Computed values

ordered Sc0.5In0.5N (space group R-3m, No. 166) / PET-OMat-S (machine-learned potential) / lowest optical phonon at the zone centre (negative if imaginary): 131.5 cm⁻¹
CuAl (space group P-6m2, No. 187), uniaxial strain ε = -1.5% along [0001] / DFT-LDA / lowest optical phonon at the zone centre (negative if imaginary): 191.1 cm⁻¹